DFT results

Compound, Space group, Case, Functional, Remark, Result, experiment
MnSn2, "I4/mcm, No. 140", -, DFT-PBE, -, average DOS within approximately ±0.4 eV of the Fermi level 0.620 states/eV per atom; spin polarization ratio near the Fermi energy -25.48 %; largest single-site spin moment (m_max) 2.349 Bohr magnetons, "ordered moment 2.3 μB (tetragonal, for Mn, neutron diffraction)"
FeCoNi, P3m1, "neutral Co-on-Fe antisite, 27-atom cell", DFT-PBE, -, average DOS within approximately ±0.4 eV of the Fermi level 1.191 states/eV per atom; spin polarization ratio near the Fermi energy -60.36 %; total magnetic moment per cell 42.65 Bohr magnetons; largest single-site spin moment (m_max) 2.555 Bohr magnetons, -
AlB2-type HfB2, "P6/mmm, No. 191", "Mg_Hf center, 12.5% Mg doping", DFT-r2SCAN, -, average DOS within approximately ±0.4 eV of the Fermi level 0.120 states/eV per atom, -
Sn4SiGe3, "P3m1, No. 156", "Mn_Si center, 1 in every 4, with +3% equibiaxial strain parallel to (0001) in the ordered crystal's frame", DFT (LDA), -, average DOS within approximately ±0.4 eV of the Fermi level 0.236 states/eV per atom; spin polarization ratio near the Fermi energy 4.46 %; total magnetic moment per cell 3.566 Bohr magnetons; largest single-site spin moment (m_max) 3.720 Bohr magnetons, -
WMo3N4, "P-3m1, No. 164", -, DFT-PBEsol, "doubtful: the average over energy may be far from the value at the Fermi level itself, and can even change the other way", average DOS within approximately ±0.4 eV of the Fermi level 0.410 states/eV per atom, -
RuWO5, "Amm2, No. 38", "N_O center (next to 2 W), 10% N doping", DFT-PBEsol, -, average DOS within approximately ±0.4 eV of the Fermi level 0.294 states/eV per atom, -
rock-salt ScP, "Fm-3m, No. 225", "V_Sc× center, periodic cell with 32 atoms", DFT-r2SCAN, -, average DOS within approximately ±0.4 eV of the Fermi level 0.221 states/eV per atom, -
Mo3ReS5Se3, "Pm, No. 6", "P_Se center (site 2 of 3), sublattice concentration 1/6", PBE+D3(BJ), doubtful, average DOS within approximately ±0.4 eV of the Fermi level 0.187 states/eV per atom, -